Formula & Symmetry & Case & Theory & Result \\
\hline
Fe2CoSn3 & Cmmm & Pd substituting for Co, 1 in 6 & DFT-r2SCAN & density of states within about 0.4 eV of the Fermi level 0.599 states/eV per atom; spin polarisation near the Fermi level -29.47 %; net spin moment of the cell 38.7 μB; largest spin moment on one atom 2.721 μB \\
Pt3Si & Pnma & - & optB88-vdW & density of states within about 0.4 eV of the Fermi level 0.325 states/eV per atom \\
hexagonal Sc$_{8}$Se & P$\bar{6}$2m & neutral scandium vacancy (V$_{\mathrm{Sc}}$) (13-fold site), 27-atom cell & DFT-PBEsol & density of states within about 0.4 eV of the Fermi level 1.285 states/eV per atom \\
triclinic Au$_{7}$Ga$_{4}$Y$_{3}$ & P$\bar{1}$ & neutral yttrium vacancy (V$_{\mathrm{Y}}$) (site 2 of 2), 28-atom cell & DFT-r2SCAN & density of states within about 0.4 eV of the Fermi level 0.436 states/eV per atom \\
tetragonal NbRhZr$_{2}$ & P4/mmm & iridium dopant on a rhodium site (Ir$_{\mathrm{Rh}}$), 1 in 8 & DFT-HSE06 & density of states within about 0.4 eV of the Fermi level 0.761 states/eV per atom \\
Sc5Ru & P-1 & - & BEEF-vdW & density of states within about 0.4 eV of the Fermi level 1.234 states/eV per atom \\
trigonal Cu$_{4}$NaS$_{3}$Se & P3m1 & - & DFT-PBEsol & density of states within about 0.4 eV of the Fermi level 0.265 states/eV per atom \\
Ta3WO6 & R3 & Zr substituting for Ta (site 3 of 3), 1 in 12 & DFT-PBEsol & density of states within about 0.4 eV of the Fermi level 0.446 states/eV per atom \\